Computed values

At the r2SCAN ΔSCF on r2SCAN+rVV10 geometries level, a C atom (in C2H3O2; bonded to 2 O and C) of reacted acetic acid (split into C2H3O2 (on Zn) and H (on F)) on fluorinated wurtzite ZnO(0001), with 5.6 bridging F per nm² (0.92 nm⁻² coverage) (remark: not checked against measurements; the slab has an unscreened polarization field; other products may be lower) shows an initial-state part of the C 1s shift (relative to C bonded to 2 O and C in gaseous AcOH) of 0.71 eV.
At the PBEsol ΔSCF on r2SCAN geometries level, an Au dopant on a Ti site ($\mathrm{Au_{Ti}}$) in rutile (TiO$_{2}$) (charge +1, atom: Au with 6 O at 1.98 to 2.00 Å, part of the defect) (remark: such values missed their lab check, which had only other elements; the frozen core may make Au's shifts too large; less sure, as charge may have moved towards the hole) shows a core-level Au 4f binding-energy shift (relative to Au on Ti's site at charge -3) of 5.06 eV.
According to r2SCAN on HSE06 geometries, Ru on Al's site in wurtzite AlN [P63mc] (charge +2, spin 1/2, about Cs symmetry, nucleus: Al with 4 N at 1.85 to 2.01 Å, 3.03 Å from the atom with the most spin) has a quadrupole coupling eQVzz/h of ²⁷Al of 12.5 MHz and a net spin on the atom (in its Voronoi cell) of 0.013 electrons.
At the B3LYP-D4/C-PCM level, the second intermediate in the cleavage of the Al–N bond of the AlN cluster model Al(OH)F(H$_{2}$O)-NHAl(OH)$_{2}$(H$_{2}$O) by HF$_{2}$⁻ in aqueous solution (3 further explicit waters, etchant at 1 mol/L, a path on which the metal first binds the new group; at this point: with the bond whole and a new group other than water on the metal) shows a Al-N distance (bond to the leaving group) of 2.025 Å.
At the r2SCAN+rVV10 level, the reaction Al-O + NH3 → Al-NH2 + H-O of one molecule with one Al-O bond in Al$_{2}$SiO$_{5}$ (amorphous) (one site selected for a low-lying transition state and product, d(Al–O) = 1.72 Å, ∠Al–O–Al = 169°, attacked Al with 4 O neighbors, leaving O with 2 Al) (remark: this method missed its lab check on reaction energies; a learned potential made the glass; other bonds change too; the search is unsure in glasses with a metal; the attacked bond doesn't fully break) shows a reaction energy (from the free gas and the empty glass, negative if favourable) of -1.21 eV.
At the optB86b-vdW on r2SCAN geometries level, a Be dopant on a Ti site ($\mathrm{Be_{Ti}}$) in TiB$_{2}$ [P6/mmm] (remark: not checked against measurements; may not be converged with the cell's size) shows a solution energy (against bulk Be and bulk Ti) of 4.28 eV.
According to DD-PBE0 on HSE06 geometries, a Mn dopant on a Si site ($\mathrm{Mn_{Si}}$) in zinc blende Si$_{0.5}$Ge$_{0.5}$ (an ordered alloy, charge +1, spin 1, about Td symmetry, nucleus: Si with 4 Ge at 2.40 Å, 6.8 Å from the atom with the most spin, mean of 12 alike) (remark: may be spin-contaminated) has a net spin on the atom (in its Voronoi cell) of -0.002 electrons.
At the r2SCAN with semicore states level, an O atom (bonded to 4 In at 2.08 to 2.48 Å) in a-InGaO (In:Ga = 3:1) (defect-free, melt-quenched sample 5) (remark: such values missed their lab check; a learned potential made the glass) shows a quadrupole coupling C_Q of ¹⁷O of 3.18 MHz.
At the PBEsol level, a single Co adatom on Cl-covered Cu(100) (θ_Cl = 0.25 ML) (remark: the same calculation in r2SCAN+rVV10 missed its lab check on metal adatoms; the added element's arrangement is assumed) shows an adsorption energy from the free atom (negative if bound) of -4.134 eV.
According to r2SCAN ΔSCF on r2SCAN+rVV10 geometries, an O atom (bonded to Mo) of intact adsorbed MoOCl4 on clean (111) surface of rhodium (1.01 nm⁻² coverage) (remark: not checked against measurements; at best metastable, as a reacted form is lower; a charge-transfer final state, so the main line may lie higher) has a core-level O 1s binding-energy shift (relative to O bonded to Mo in gaseous MoOCl4, after adding the adsorbate-free surface's work function) of -3.99 eV and a final-state (screening) part of the O 1s shift (relative to O bonded to Mo in gaseous MoOCl4, after adding the adsorbate-free surface's work function) of -2.67 eV.
According to HSE06 on r2SCAN geometries, 3C-SiC (F-43m) with In on 3.7% of the C sites (1.8×10²¹ cm⁻³) (periodic array of neutral dopants, at the undoped r2SCAN lattice, no spin-orbit coupling) (remark: not checked against measurements; dopant states pin the Fermi level, so the carrier count is an estimate) has a shift of the conduction band edge on doping (aligned at the host's cores) of -0.009 eV.
According to ωB97M-V/SMD//B3LYP-D4 with no outer waters, the aqueous conversion of [Zr(H3SiO4)2(H2O)6]²⁺ (dodecahedral, singlet, ligand bound by 2 O, protonated at O ×6) to [Zr(H3SiO4)2(H2O)5]²⁺ (capped octahedral, singlet, ligand bound by 2 O, protonated at O ×6) (balanced by liquid water; ligand, in any protonation state: silicate) (remark: not checked against measurements) has a standard Gibbs energy change at 25 °C of -12.7 kJ/mol.